DFT results

Within DFT (r2SCAN), the Ta₃Nb₅(110) surface in P4/mmm (6.9 Å slab) (remark: doubtful) is found to have an average DOS within approximately ±0.2 eV of the Fermi level of 1.132 states/eV per atom.

Within SOGGA, the Zn₅SSe₂Te₂(010) surface in Cm (8.2 Å slab) is found to have an E_vac − E_VBM of 5.44 eV.

Sc-site Lu (Lu_{Sc}) in ScAgZrSe₄ in Imma (1 of 4 replaced) was studied in hybrid DFT (HSE06), where its a equals 7.934 angstrom, its b-axis lattice constant equals 8.029 angstrom, its unit-cell parameter c equals 11.28 angstrom, its avg. dopant–NN distance (6 neighbors) equals 2.806 angstrom and its relative change in volume per atom equals 1.085 %.

A neutral O interstitial in Ti6Ir7Al16 in Fm-3m (29-atom cell) was studied in DFT (r2SCAN) (remark: doubtful), where its average DOS within approximately ±0.4 eV of the Fermi level equals 0.441 states/eV per atom.

Within hybrid DFT (HSE06), LaYPt₄Ni₆ in Immm is found to have a theoretical energy band gap of 0.00 eV.

A neutral N monovacancy (V_{N}) in BaBe₂N₂ in I4/mcm (30-atom supercell, elemental reference states) was studied in DFT (r2SCAN), where its defect formation energy equals 4.50 eV.

A neutral Si-on-C antisite defect (Si_{C}) (site 4 of 8) in W₃Si₅C₈ in Cm (32-atom supercell, elemental reference states) was studied in hybrid DFT (HSE06) (remark: doubtful: it includes the strain energy of another functional's geometry), where its defect formation energy equals 2.19 eV.

Within vdW-DF3-opt1, the Ca₅PdAu₄(110) surface in P4/mmm (10.0 Å slab) is found to have an average DOS within approximately ±0.2 eV of the Fermi level of 0.614 states/eV per atom.

TiNb₅CoNi₅ in Imm2 was studied in BEEF-vdW, where its average DOS within approximately ±0.4 eV of the Fermi level equals 1.036 states/eV per atom.

the Sc₂NbZn(110) surface in P4/mmm (4.3 Å slab) was studied in DFT (r2SCAN), where its average DOS within approximately ±0.2 eV of the Fermi level equals 0.865 states/eV per atom.

Within HISS, ZrNb₃O₆ in R3̄ is found to have a theoretical width of the largest electronic gap close to EF of 2.360 eV and a theoretical highest occupied to lowest unoccupied eigenvalue gap of 2.360 eV.

A neutral Nb-on-Mo antisite defect (Nb_{Mo}) (next to 6 As, 3 Mo and 2 Nb) in NbMo₃As₆ in Cm (30-atom supercell, elemental reference states) was studied in DFT (PBEsol), where its defect formation energy equals -0.45 eV.

Within optB88-vdW, Y₃SnTe₂ in C2/c is found to have an average DOS within approximately ±0.4 eV of the Fermi level of 0.337 states/eV per atom.

Within HISS, N-site O (O_{N}) in Ti₄SnSiN₂ in P6̄m2 (1 of 8 replaced) is found to have an average DOS within approximately ±0.4 eV of the Fermi level of 0.424 states/eV per atom.

A (110) film of Cs2NaTiCl6 (about 11 Å thick, with I for the outermost Cl) was studied in DFT (PBEsol), where its average nearest-neighbor distance equals 2.713 angstrom, its separation of the outermost nuclei along the surface normal equals 11.42 angstrom and its substituent–host nearest-neighbor distance in the film equals 2.679 angstrom.

Within hybrid DFT (HSE06), ZnAlPS in R3m is found to have a formation energy from the elements of -0.86 eV per atom.

Within HSE12s, Bi-site Se (Se_{Bi}) in Ba₅Bi₂O₂ in C2/m (1 of 8 replaced) is found to have a theoretical width of the largest electronic gap close to EF of 0.902 eV, a theoretical highest occupied to lowest unoccupied eigenvalue gap of 0.184 eV, a net μ_spin per cell of 1 Bohr magnetons and a largest atomic spin magnetic moment of 0.032 Bohr magnetons.

Zn-site Al (Al_{Zn}) in La₂ZnPtO₆ in C2/m (1 of 4 replaced) was studied in WC (remark: doubtful: the moment doesn't fit the electron count, so bands are partly filled on this k-mesh), where its net μ_spin per cell equals 0.775 Bohr magnetons and its largest atomic spin magnetic moment equals 0.209 Bohr magnetons.

A neutral Te vacancy (4-fold site) in ScAgTe2 in R3m (28-atom cell) was studied in PBE0, where its theoretical width of the largest electronic gap close to EF equals 1.947 eV and its theoretical highest occupied to lowest unoccupied eigenvalue gap equals 1.947 eV.

Within SevenNet-l3i5 (machine-learned potential), Sr₅PbTe₆ in P3̄1m is found to have a modulus of rigidity (Hill average) of 15.28 GPa, an aggregate Young's modulus Y (VRH) of 39.21 GPa, a Γ-point frequency of the computational cell's topmost phonon branch of 143.0 cm^-1, a mixing energy relative to SrTe and PbTe in the P63/mmc structure of -3.413 meV per atom, a polycrystalline Poisson's ratio ν (Hill average) of 0.283 and an aggregate compressional wave velocity VP of 3.151 km/s.

HfTi3C2As2 in P3m1 was studied in DFT (r2SCAN), where its formation energy from the elements equals -1.05 eV per atom.

The (110) surface of Hf5Rh4Zn in P4/mmm (9.3 Å film) was studied in hybrid DFT (HSE06), where its workfunction equals 4.06 eV.

the Hf₂NiGeSi(010) surface in C2/m (3.9 Å slab) was studied in DFT (PBEsol), where its average DOS within approximately ±0.2 eV of the Fermi level equals 0.821 states/eV per atom.

The (100) surface plane of KMnF₃ (potassium manganese fluoride) in P2₁/m (8.8 Å slab) was studied in LDA+U (remark: not the ground state), where its electron affinity χ equals 2.42 eV.